Calculated properties

Calculations on a K-for-Rb substitution in Rb2Pt3Se4 (Fmmm, No. 69) (1 out of 8) with r²SCAN+SOC yield a substitution energy E_sub of 0.15 eV. With r2SCAN meta-GGA, we obtain for Sb substituting for Sn in CoSn2 (I4/mcm) (1 in 16) a substitution energy E_sub of 0.19 eV. Calculations on Ru substituting for Ir in Ba3Ir4Ge4 (I-42m) (1 in 12) with PET-OMat-S (machine-learned potential) yield a substitution energy E_sub of 0.42 eV. With PBEsol+D3(BJ), we obtain for an As-for-Te substitution (site 1 of 4) in Cd3STe2 (P1, No. 1) (1 out of 8) (remark: doubtful: it includes the strain energy of another functional's geometry) a substitution energy E_sub of 1.06 eV. With DFT (PBEsol), we obtain for a S-for-O substitution (next to 2 Si) in K2NiF4-type C2S (1 out of 20) a substitution energy E_sub of 6.18 eV. Calculations on Sn substituting for Bi (site 2 of 2) in SrBiO3 (C2/c) (1 in 8) with DFT (PBEsol) yield a substitution energy E_sub of -1.37 eV. With PET-OMat-S (machine-learned potential), we obtain for Na substituting for Cu (site 2 of 2) in Cu3AsSe4 (I-42m) (1 in 15) a substitution energy E_sub of -0.77 eV. Calculations on a H-for-O substitution in Ba2ZrSnO6 (I4/mmm, No. 139) (1 out of 18) with r²SCAN+D3(BJ) yield a substitution energy E_sub of 6.01 eV. Calculations on a Sb-for-Te substitution (site 4 of 4) in TiGeTe4 (Cmc21, No. 36) (1 out of 24) with HSE06+D3(BJ) yield a substitution energy E_sub of 0.82 eV. With HSE06 hybrid DFT, we obtain for a Hf-for-Y substitution (site 2 of 2) in Y3GeTe2 (C2/m, No. 12) (1 out of 18) (remark: doubtful: it includes the strain energy of another functional's geometry) a substitution energy E_sub of 2.07 eV. Calculations on Os substituting for Fe in ScMnFe4 (F-43m) (1 in 16) with BEEF-vdW (remark: doubtful: it includes the strain energy of another functional's geometry) yield a substitution energy E_sub of -0.42 eV. With r2SCAN meta-GGA, we obtain for a Cd-for-Ga substitution in GaSn2Sb (I-42d, No. 122) (1 out of 8) a substitution energy E_sub of 0.71 eV. Calculations on a Na-for-La substitution in rhombohedral perovskite lanthanum aluminum oxide (1 out of 8) with HSE06 hybrid DFT (remark: doubtful: it includes the strain energy of another functional's geometry) yield a substitution energy E_sub of 10.19 eV. With r2SCAN meta-GGA, we obtain for Ga substituting for Zr in monoclinic ZrO2 (P21/c) (1 in 8) a substitution energy E_sub of 8.12 eV. Calculations on an Ag-for-Cu substitution in YCuSnS3 (Ama2, No. 40) (1 out of 6) with DFT (PBEsol) yield a substitution energy E_sub of 0.49 eV. Calculations on a Se-for-S substitution (site 3 of 4) in Ca2GeS4 (P21, No. 4) (1 out of 16) with r2SCAN meta-GGA yield a substitution energy E_sub of 0.31 eV.